First-principles data

Q: What does r2SCAN give for the Y-Mg-Cu compound YMgCu in Pnma, #62?
A: The formation enthalpy is -0.17 eV/atom.

Q: What does r²SCAN+U+rVV10 give for MnAgH<sub>2</sub>Cl<sub>8</sub> in C2/m, #12?
A: The formation enthalpy is -0.70 eV/atom.

Q: What does r2SCAN give for tungsten iron germanide (WFeGe) in F-43m, #216?
A: The formation enthalpy is 0.04 eV/atom.

Q: What does r²SCAN+U give for Cd2PuO5 in Cmcm?
A: The formation enthalpy is -1.89 eV/atom.

Task: estimate the r²SCAN+rVV10 result for In<sub>2</sub>EuSe<sub>2</sub>S<sub>2</sub> in Cccm, #66.
Answer: formation enthalpy -1.21 eV/atom

Q: What does r2SCAN give for Sc3Zr2Zn3 in Immm?
A: The formation enthalpy is -0.27 eV/atom.

Task: estimate the r2SCAN result for the Nb-Mn-Rh compound Nb<sub>6</sub>MnRh in I4/mmm, #139.
Answer: formation enthalpy -0.10 eV/atom

Q: What does r2SCAN give for potassium lanthanum rhodium oxide (KLaRhO<sub>3</sub>) in C2/m, #12?
A: The formation enthalpy is -2.18 eV/atom.

Task: estimate the r²SCAN+rVV10 result for tantalum nickel telluride (Ta<sub>2</sub>NiTe<sub>6</sub>) in C2/m, #12.
Answer: formation enthalpy -0.32 eV/atom

Task: estimate the r2SCAN result for zirconium germanide (Zr<sub>2</sub>Ge) in P-62m, #189.
Answer: formation enthalpy -0.78 eV/atom

Q: What does r²SCAN+U give for CaCdMnF6 in P42nm?
A: The formation enthalpy is -3.19 eV/atom.

Task: estimate the r2SCAN result for SrSO<sub>3</sub> in P2<sub>1</sub>/m, #11.
Answer: formation enthalpy -2.36 eV/atom
In experiments on SrSO3 (phase not stated), the formation enthalpy is -1177 kJ/mol (298 K).

Task: estimate the r2SCAN result for copper nickel selenide (Cu<sub>3</sub>NiSe<sub>4</sub>) in P-43m, #215.
Answer: formation enthalpy -0.18 eV/atom

Task: estimate the r2SCAN result for GaCdSbO<sub>5</sub> in C2/c, #15.
Answer: formation enthalpy -1.69 eV/atom

Task: estimate the r2SCAN result for the La-Pd-Al compound LaPd<sub>2</sub>Al<sub>9</sub> in I4<sub>1</sub>/amd, #141.
Answer: formation enthalpy -0.50 eV/atom

Q: What does r2SCAN give for barium lanthanum cobalt phosphide (BaLaCo<sub>4</sub>P<sub>4</sub>) in P4/mmm, #123?
A: The formation enthalpy is -0.93 eV/atom.

Q: What does r²SCAN+rVV10 give for rubidium bismuth plutonium selenide (Rb<sub>3</sub>BiPu<sub>3</sub>Se<sub>8</sub>) in C2/m, #12?
A: The formation enthalpy is -1.54 eV/atom.

Task: estimate the r2SCAN result for calcium platinum germanide (Ca<sub>2</sub>Pt<sub>3</sub>Ge<sub>5</sub>) in Ibam, #72.
Answer: formation enthalpy -0.74 eV/atom

Q: What does r2SCAN give for ZrSrSi<sub>2</sub>O<sub>7</sub> in C2, #5?
A: The formation enthalpy is -3.32 eV/atom.

Q: What does r2SCAN give for the Sr-Ag-Zn compound Sr<sub>2</sub>Ag<sub>2</sub>Zn<sub>15</sub> in R-3m, #166?
A: The formation enthalpy is -0.19 eV/atom.

Task: estimate the r2SCAN result for the Pd-Ag compound PdAg in Fd-3m, #227.
Answer: formation enthalpy -0.07 eV/atom

Task: estimate the r2SCAN result for the Sr-Sc-Ni compound Sr<sub>2</sub>ScNi<sub>9</sub> in R-3m, #166.
Answer: formation enthalpy -0.05 eV/atom

Q: What does r²SCAN+rVV10 give for thallium osmium bromide (TlOsBr<sub>6</sub>) in C2/c, #15?
A: The formation enthalpy is -0.43 eV/atom.

Task: estimate the r2SCAN result for Eu<sub>2</sub>GeRuO<sub>8</sub> in P1, #1.
Answer: formation enthalpy -2.14 eV/atom